[ωB97M-V//ωB97X-D3(BJ)] gas-phase dissociation ScCl2(OMe) → ScCl2 + OCH3 (remark: not checked against measurements; unsure, as CCSD(T) disagrees): ΔE_diss(0 K) = 4.97 eV
[transition-state theory on ωB97M-V//r2SCAN+rVV10] Si(111) with one H on each top Si atom, etch step (*Si)3SiH + H2O(g) → (*Si)3Si(OH) + H2(g) (H2O replacing H), simulation cell with a 1.15 nm² cross-section parallel to the surface (remark: r2SCAN+rVV10 missed its lab check on barriers): log10 of the rate of passing over the activation barrier in s⁻¹ per available site, gas reactant at 1 Torr, 25 °C = -22.8, log10 of the rate of passing over the activation barrier in s⁻¹ per available site, gas reactant at 1 Torr, 250 °C = -11.9, log10 of the rate of passing over the activation barrier in s⁻¹ per available site, gas reactant at 1 Torr, 600 °C = -6.0, log10 of the surface reaction rate constant in s⁻¹ at 25 °C, from the adsorbed state = -16.1
[HSE] polar orthorhombic Hf0.5Zr0.5O2 with C substituting for 6.25% of the cations, relaxed lattice parameters and positions (zero stress), one Hf15Zr15C2O64 SQS, no configurational averaging (remark: not checked against measurements): a lattice parameter = 5.255 Å, unit-cell edge b = 5.058 Å, c lattice parameter = 5.072 Å
[r²SCAN] bulk Si (Fd-3m) containing As_Si defects at a site fraction of 1.56% (7.7×10²⁰ cm⁻³), ordered doping, neutral -43m-symmetry centers, lattice parameters constrained to those of the undoped r2SCAN crystal (remark: not checked against measurements): mean As nearest-neighbour bond length = 2.425 Å, shift of As away from its nominal lattice site = 0.00 Å, mean undoped-host bond length at the substitution site = 2.357 Å